formula & symmetry & case & functional & calculated smallest direct gap [eV] \\
\hline
ScInN2 & P4/mmm & +1% uniaxial strain along [110] & r2SCAN & 1.272 \\
GaScBN$_{3}$ & P3m1, #156 & - & B3LYP & 3.959 \\
ScGe$_{2}$SbTe$_{5}$ & P3m1, #156 & - & r2SCANh & 0.722 \\
ordered CdS$_{0.5}$Se$_{0.5}$ & P$\bar{4}$m2, #115 & +1% uniaxial strain along [100] & HSE06@PBE & 1.486 \\